{"formula": "the reaction CCHCHC* → CHCHC* + C* on Rh(111)", "xc": "harmonic transition-state theory on optB88-vdW//rev-vdW-DF2", "remark": "the same calculation in rev-vdW-DF2 missed its lab check on barriers", "log10 of the forward rate constant in s⁻¹ (200 °C)": -3.1, "log10 of the forward rate constant in s⁻¹ (300 °C)": -0.3, "log10 of the forward rate constant in s⁻¹ (400 °C)": 1.7, "log10 of the backward rate constant in s⁻¹ (300 °C, per site at unit coverages)": 4.1}
{"formula": "the reaction Al(C2H5)3* → Al(C2H5)2* + C2H5* on Al-terminated Al3Ta(110)", "xc": "harmonic transition-state theory on optB88-vdW//rev-vdW-DF2", "remark": "the same calculation in rev-vdW-DF2 missed its lab check on barriers; it probably has a faster way to split; an earlier saddle may be higher", "log10 of the forward rate constant in s⁻¹ (200 °C)": 12.8, "log10 of the forward rate constant in s⁻¹ (300 °C)": 12.9, "log10 of the forward rate constant in s⁻¹ (400 °C)": 13.0, "log10 of the backward rate constant in s⁻¹ (300 °C, per site at unit coverages)": 11.8, "log10 of the reaction probability per collision from the gas (300 °C)": 0.0}
{"formula": "the reaction Ir(CH2CHCH2)2(CH2CHCH)* → Ir(CH2CHCH2)2* + CH2CHCH* on Si-terminated IrSi(011) (axes b < a < c)", "xc": "harmonic transition-state theory on RPBE//rev-vdW-DF2", "log10 of the forward rate constant in s⁻¹ (200 °C)": 0.5, "log10 of the forward rate constant in s⁻¹ (300 °C)": 2.4, "log10 of the forward rate constant in s⁻¹ (400 °C)": 3.7, "log10 of the backward rate constant in s⁻¹ (300 °C, per site at unit coverages)": -2.3}
{"formula": "cyclo[C(CC)CCC(CH3)(O)CHCH]* → CH3C(O)CHCHC(CC)CC* on Ru(10-11)", "xc": "harmonic transition-state theory on r2SCAN+rVV10//rev-vdW-DF2", "remark": "the same calculation in rev-vdW-DF2 missed its lab check on barriers", "log10 of the forward rate constant in s⁻¹ (200 °C)": 4.9, "log10 of the forward rate constant in s⁻¹ (300 °C)": 6.4, "log10 of the forward rate constant in s⁻¹ (400 °C)": 7.4, "log10 of the backward rate constant in s⁻¹ (300 °C)": 1.3}